DFT results

| compound | symmetry | theory | remark | energy of formation [eV per atom] |
|---|---|---|---|---|
| MgCd2O3 | Cm | GGA-PBEsol | - | -1.58 |
| Ti2CN | R-3m | GGA-PBE | - | -1.35 |
| InSc2N3 | Immm | SevenNet-0 (machine-learned potential) | - | -1.23 |
| Cu6Hg3As4S12 | R3 | BLYP | doubtful: it includes the strain energy of another functional's geometry | -0.23 |